Crystal	Case	Method	Remark	Result
HCl adsorbed on θ-CuAl$_{2}$(101) (Al/Cu-terminated)	-	rev-vdW-DF2	-	ΔZPE_ads 0.01 eV; net adsorbate charge (Bader partitioning of the electron density) -0.11 e; ΔΦ$_{ads}$ at an area of 1.41 nm² per adsorbate 0.16 eV; largest harmonic frequency of the adsorbed species 2324 cm-1
ZrCp2Cl2 adsorbed on Al-terminated D023-ZrAl3(110)	-	rev-vdW-DF2	-	ΔZPE_ads 0 eV; net adsorbate charge (Bader partitioning of the electron density) -0.55 e; ΔΦ$_{ads}$ at an area of 2.45 nm² per adsorbate -0.79 eV; largest harmonic frequency of the adsorbed species 3157 cm-1
BH$_{2}$OC(CF$_{3}$)(CHC(CF$_{3}$)(O)) on Rh(100)	-	rev-vdW-DF2	a lower, chelated state may have been missed; some starts fell apart, so it may be short-lived	ΔZPE_ads -0.18 eV; net adsorbate charge (Bader partitioning of the electron density) -0.79 e; ΔΦ$_{ads}$ at an area of 1.82 nm² per adsorbate 0.24 eV; largest harmonic frequency of the adsorbed species 2986 cm-1
SiH3OC(CH3)(CHC(CH3)(O)) adsorbed on Ni/Si-terminated NiSi(010) (axes b < a < c)	-	rev-vdW-DF2	a lower, chelated state may have been missed	ΔZPE_ads -0.07 eV; net adsorbate charge (Bader partitioning of the electron density) -2.19 e; ΔΦ$_{ads}$ at an area of 1.16 nm² per adsorbate -0.23 eV; largest harmonic frequency of the adsorbed species 3058 cm-1
MoOI* on Si-terminated Mo$_{5}$Si$_{3}$(110)	-	rev-vdW-DF2	-	ΔZPE_ads 0.03 eV; net adsorbate charge (Bader partitioning of the electron density) -0.95 e; ΔΦ$_{ads}$ at an area of 1.01 nm² per adsorbate -0.34 eV; largest harmonic frequency of the adsorbed species 460 cm-1
SiI$_{4}$(ads) on CoSi$_{2}$(110) with Co/Si termination	-	rev-vdW-DF2	-	ΔZPE_ads 0 eV; net adsorbate charge (Bader partitioning of the electron density) -0.03 e; ΔΦ$_{ads}$ at an area of 1.21 nm² per adsorbate -0.55 eV; largest harmonic frequency of the adsorbed species 368 cm-1
Al(iPr-amd)(CH3)2 adsorbed on Co(0001)	iPr-amd: N,N'-diisopropylacetamidinate	rev-vdW-DF2	some starts fell apart, so it may be short-lived	ΔZPE_ads -0.02 eV; net adsorbate charge (Bader partitioning of the electron density) 0.01 e; ΔΦ$_{ads}$ at an area of 1.33 nm² per adsorbate -0.65 eV; largest harmonic frequency of the adsorbed species 3024 cm-1
Ni(EtCp)2 adsorbed on Al-terminated Ni2Al3(10-11)	-	rev-vdW-DF2	-	ΔZPE_ads 0 eV; net adsorbate charge (Bader partitioning of the electron density) -1.25 e; ΔΦ$_{ads}$ at an area of 1.93 nm² per adsorbate 0.11 eV; largest harmonic frequency of the adsorbed species 3149 cm-1